Calculated properties

optB88-vdW//r2SCAN+rVV10 predicts that Mo(C6H6)2 adsorbed on a full inhibitor layer of bis(dimethylamino)dimethylsilane (bound by SiMe2(NMe2)2 → SiC6H17N2* + ½ H2; 2.0 per nm²), less one molecule per cell, on bare Mo(110) surface (cell footprint 1.54 nm²) (remark: not checked against measurements; a structure isn't fully relaxed; its electronic state is in doubt; the inhibitors move aside, over an unknown barrier) has a molecular adsorption energy (negative if bound) of -2.42 eV.
r2SCAN meta-GGA predicts that an O atom (bonded to 2 In and 1 Ga; 3.90 Å from the defect) at an O vacancy holding two H (charge +2; as one H on metal and a hydroxyl; the missing O was bonded to 1 In, 1 Ga and 1 Zn; nearest metals Ga at 1.8 Å, In at 2.1 Å, Zn at 2.6 Å, Ga at 3.1 Å and Zn at 3.8 Å) in low-density non-crystalline InGaZnO4 (mass density 4.75 g/cm³) (remark: not checked against measurements; a learned potential made the glass; without the cell's charged background, about 0.2 eV higher per unit of positive charge; with the core hole its sign may differ) has an initial-state contribution to the O 1s binding energy shift from the average over O atoms in the defect-free film of 0.02 eV and an initial-state O 1s core-level shift (CLS) from the same atom's binding energy in the pristine structure of 0.40 eV.
harmonic transition-state theory on RPBE//rev-vdW-DF2 gives the reaction SiClI2* → SiI2* + Cl* on Si-terminated C49-TiSi2(021) (axes a < c < b) (remark: an adsorbate has partly split; the barrier may be far too high, as the path may not begin at the reactant's lowest pose) a log10(k_rev/s⁻¹) at 300 °C, per site at unit coverages of 3.5.
r2SCAN+rVV10 predicts that the reaction Pd* + NH3(g) → Pd(NH3)* at a top Pd atom (originally bonded to 4 Cl) on (110) face of alpha-PdCl2 (simulation cell with a 1.55 nm² cross-section parallel to the surface) (remark: not checked against measurements) has a reaction energy of the ligand's uptake of -0.51 eV.
CCSD(T)//ωB97X-D3(BJ) gives the gas-phase dissociative electron attachment e⁻ + RuOF2 → RuF2 + O⁻ (remark: not checked against measurements; some of this molecule's thresholds have a large triples correction) a thermochemical onset at 0 K of 2.88 eV.
optB88-vdW//rev-vdW-DF2 predicts that *CH2NH2 → *CH2NH + *H over Ru(10-15) (remark: not checked against measurements) has an energy of reaction with all species adsorbed separately of -0.26 eV.
TASK gives an O vacancy with added H near the interface of amorphous HfO2 on amorphous InGaZnO4 (1.1 Å into the amorphous HfO2 from interface 1) (remark: one site in one model; a metastable level in HSE06; the passivant doesn't stay bonded at the defect; includes a wider rearrangement of the stack; its depth differs with its charge; the same calculation in HSE06 missed its lab check) a (+2/+1) charge transition level above the a-InGaZnO4 VBM of 1.26 eV.
r2SCAN with semicore states predicts that an In atom (bonded to 5 O at 2.09 to 2.23 Å) in non-crystalline In-Ga oxide of metal composition In:Ga = 1:1 (quenched, defect-free, sample ID 3) (remark: such values missed their lab check, which had only other elements; a learned potential made the glass) has a C_Q (e²qQ/h) of ¹¹⁵In of 232 MHz.
HSE06 (partly with r2SCAN force constants) + T-matrix and Boltzmann transport predicts that N_O in wurtzite beryllium oxide (space group P6_3mc, hexagonal) (defects of charge -1 at 1×10²⁰ cm⁻³, no scattering by free electrons or holes, mean over crystal directions) (remark: the same calculation in r2SCAN missed its lab check on dopants that give free carriers; the defect's scattering is probably a little low; the change in the bonds probably reaches beyond the atoms calculated) has a lattice thermal conductivity reduction at 300 K of 15 % and an extra thermal resistivity at T = 300 K of 0.46 m K/kW.
LAK gives Zr5GeSb3 (space group P6_3/mcm, hexagonal) (at the r2SCAN equilibrium geometry) a ρλ along the a axis at constant λ of 32.2 ×10⁻¹⁶ Ω m², a ρ₀λ product along c (constant mean free path approximation) of 18.1 ×10⁻¹⁶ Ω m² and a ρ0λ from the directionally averaged conductivity in the constant-mean-free-path approximation of 25.5 ×10⁻¹⁶ Ω m².
rev-vdW-DF2//r2SCAN+rVV10 gives an inhibitor layer of hexamethyldisilazane (bound by SiMe3(NHSiMe3) + H* → SiC3H9* + SiC3H11N) on a-Al2O3 with an OH site density of 7.2 sites/nm² (cell footprint 1.11 nm²) (remark: r2SCAN+rVV10 missed its lab check on layers' densities and losses; one patch of a glass that a learned potential made; the slab has a lower form; this layer may not form) a full-layer coverage, until sites run out or further molecules gain over 0.5 eV less than the first of 2.7 molecules per nm².
DD-PBE0 on HSE06 geometries gives a Sn_Si-V_Si pair in diamond cubic silicon (space group Fd-3m, cubic) (charge -1, spin 1/2, about C2h symmetry, nucleus: Si with 4 Si at 2.36 to 2.38 Å, 6.69 Å from the atom with the most spin, mean of 2 alike) (remark: sensitive to the k-mesh) a local spin population from Voronoi analysis of -0.004 electrons.